Calculated properties

Crystal  Symmetry  System  Theory  Remark  Step dipole moment per period (positive if it lowers the work function) [D]
elemental rhodium (Rh)  No. 225  [11̄2]-oriented step edge on the (110) face, vicinal model: unreconstructed (7 5 1̄), single-height steps, terrace width = 6.5 Å  GGA-PBEsol  rough, as it depends on the slab's thickness; such dipoles came out smaller than the few measured ones  -0.019
cobalt metal (Co)  No. 194  [0001]-oriented step edge on the (101̄0) face, (61̄5̄0) vicinal slab, no reconstruction, step height 1 layer, terrace width 13.5 Å, short first interlayer spacing on the terrace, lowest-energy step-edge termination (PBEsol), minimum coordination number 7 at Co  RPBE on rescaled PBEsol geometries  such dipoles came out smaller than the few measured ones  0.173
nickel (Ni)  No. 225  [011]-oriented step edge on the (100) face, vicinal model: unreconstructed (7 1̄ 1), single-height steps, terrace width = 8.6 Å  GGA-PBEsol  such dipoles came out smaller than the few measured ones  0.072
wolfram (W)  No. 229  [010]-oriented step edge on the (100) face, vicinal model: unreconstructed (901), single-height steps, terrace width = 14.2 Å  RPBE on rescaled PBEsol geometries  rough, as it depends on the slab's thickness; such dipoles came out smaller than the few measured ones  0.032